| crystal | space group | system | functional | remark | result |
|---|---|---|---|---|---|
| Zn$_2$Al | #71 | - | DFT (r2SCAN) | - | density 5.800 g/cm³; mean distance to the nearest neighbour 2.737 Å; lattice constant a 2.737 Å; lattice constant b 3.881 Å; lattice constant c 8.505 Å; mean distance from the Zn site to its first shell of neighbours 2.815 Å |
| PdV2Te6 | C2/m | - | rev-vdW-DF2 | - | computed band gap 0.00 eV |
| Zn6SSeTe4 | Cm | - | DFT (PBEsol) | - | hole mass (harmonic mean over directions) 0.252 m_e |
| VNi2Si3 | P-4m2 | - | DFT (r2SCAN) | - | lattice constant a 3.785 Å; lattice constant c 5.533 Å; density 5.293 g/cm³; mean distance to the nearest neighbour 2.337 Å |
| Zr$_6$GeP$_2$ | #189 | - | DFT (PBEsol) | - | formation energy -1.00 eV/atom |
| SiGeO$_4$ | #164 | - | rVV10 | - | formation energy -2.00 eV/atom |
| FePtSe4 | P21/c | - | DFT (PBEsol) | doubtful; without LO-TO splitting | highest zone-center phonon 282 cm-1 |
| B$_2$Se$_3$ | #152 | - | DFT (PBEsol) | - | electron effective mass 1.27 m_e |
| MnP-type WP | - | +1.5% axial strain along [010] at fixed cross-section | DFT (r2SCAN) | - | density of states within about 0.2 eV of the Fermi level 0.381 states/eV per atom; energy relative to the unstrained cell 3.188 meV/atom; uniaxial stress, positive in tension 4.710 GPa |
| TiInCl$_6$ | #148 | - | DFT (PBEsol) | - | volume 23.3 Å³/atom |
| InWN$_3$ | #26 | under biaxial strain of +3% in the (001) plane | PET-OMAD-S (machine-learned potential) | - | energy relative to the unstrained cell 15.94 meV/atom; mean in-plane stress, positive in tension 6.029 GPa |
| ZrSn$_2$Se$_6$ | #163 | lattice fixed to that of ZrSn$_2$S$_6$ | DFT-LDA | - | density of states within about 0.4 eV of the Fermi level 0.328 states/eV per atom |
| SrPbMgH$_6$ | #156 | +3.6% shear deformation between [0001] and [1-100] | SCAN0 | - | onset of strong absorption (10 per μm) 4.423 eV; reflectance at 589 nm 17.22 %; refractive index at 589 nm 2.419; extinction coefficient at 589 nm 0.000; refractive index at 193 nm 1.990; extinction coefficient at 193 nm 2.127 |
| V$_3$Ti$_2$Se$_7$Te$_3$ | #156 | - | r²SCAN+rVV10 | - | formation energy -0.90 eV/atom |
| Cu$_7$In | #225 | - | hybrid DFT (HSE06) | - | computed band gap 0.00 eV |
| CoCuAl | #107 | +1.5% axial strain along [100] at fixed cross-section | LAK | - | density of states within about 0.2 eV of the Fermi level 0.441 states/eV per atom; mean Fermi velocity 4.339 10⁵ m/s |